With PBEsol, we obtain for TaWMo [Fmm2] an E_f of -0.08 eV/atom. With LDA, we obtain for an atomically thin sheet of SnGeSe₂ [No. 26] (thickness 1 layer) (remark: doubtful: it includes the strain energy of another functional's geometry) an E_f of -0.17 eV/atom. With r2SCAN, we obtain for ZrHfGe₂O₈ [No. 119] (remark: doubtful: it includes the strain energy of another functional's geometry) an E_f of -2.83 eV/atom. Calculations on NbWGe2Si2 [Cm] with PBEsol yield an E_f of -0.35 eV/atom. Calculations on BiNbCl [No. 156] with PET-OMat-S (machine-learned potential) (remark: doubtful: it includes the strain energy of another functional's geometry) yield an E_f of -0.51 eV/atom. With r²SCAN+SOC, we obtain for Hf2Ti2NbN5 [R3m] (remark: doubtful: it includes the strain energy of another functional's geometry) an E_f of -1.75 eV/atom. In the lab, GeO2 (phase not stated) shows a formation enthalpy of -580 kJ/mol (298 K). Calculations on germanium oxide [No. 181] with PBE (remark: doubtful: it includes the strain energy of another functional's geometry) yield an E_f of -1.47 eV/atom. Calculations on Co₉TaTi₂ [No. 123] with PET-OMat-S (machine-learned potential) yield an E_f of -0.26 eV/atom.